{"formula": "CmZn3As3", "sg": "R-3", "xc": "HSE", "calculated VBM–CBM gap [eV]": 1.0}
{"formula": "AgTcH2Cl8", "sg": "P-1", "xc": "HSE", "calculated VBM–CBM gap [eV]": 1.0}
{"formula": "Rb6Br5", "sg": "C2/m", "xc": "HSE", "calculated VBM–CBM gap [eV]": 0.1}
{"formula": "OsPS", "sg": "P21/c", "xc": "HSE", "calculated VBM–CBM gap [eV]": 1.7}
{"formula": "Ni5Pd5Pt2", "sg": "C2/m", "xc": "HSE", "calculated VBM–CBM gap [eV]": 0.0}
{"formula": "La2Ni4GaAs3", "sg": "P-4m2", "xc": "HSE", "calculated VBM–CBM gap [eV]": 0.0}
{"formula": "NaBiIn2Br6", "sg": "P21/c", "xc": "r2SCAN+rVV10", "calculated VBM–CBM gap [eV]": 2.5}
{"formula": "C18H22N8O2S2", "sg": "P-1", "xc": "HSE", "calculated VBM–CBM gap [eV]": 4.2}